DFT results

- ordered AlSe0.5S0.5 (space group R3m): MACE-MPA-0+D3(BJ) (machine-learned potential) lowest optical phonon frequency at Γ (imaginary shown as negative) 74.92 cm⁻¹
- AgAlO2 (space group P63/mmc), +4.5% biaxial strain in the (0001) plane, other dimensions held: PBEsol lowest optical phonon frequency at Γ (imaginary shown as negative) 57.20 cm⁻¹, average ε_∞ 5.737, long-wavelength index of refraction (isotropic average) 2.395, optical birefringence (extraordinary minus ordinary) -0.122
- MgNiO2 (space group R-3m): r²SCAN lowest optical phonon frequency at Γ (imaginary shown as negative) 246.0 cm⁻¹
- Sr2AuP (space group Cmcm): PET-MAD-S 1.6 (machine-learned potential) lowest optical phonon frequency at Γ (imaginary shown as negative) -28.13 cm⁻¹
- IrRh2Co3 (space group Cm): PET-OMat-S (machine-learned potential) lowest optical phonon frequency at Γ (imaginary shown as negative) 99.12 cm⁻¹
- BaAg2ZrTe4 (space group Cmm2), uniaxial [100] strain of +3%, laterally clamped: PBE lowest optical phonon frequency at Γ (imaginary shown as negative) 21.59 cm⁻¹
- Cd2SeTe (space group P3m1): PBEsol lowest optical phonon frequency at Γ (imaginary shown as negative) 31.33 cm⁻¹
- GaNbC2 (space group P63mc): MACE-MPA-0 (machine-learned potential) (remark: doubtful: it relaxed to a cell whose proportions differ from the given one's by over 8%) lowest optical phonon frequency at Γ (imaginary shown as negative) 77.80 cm⁻¹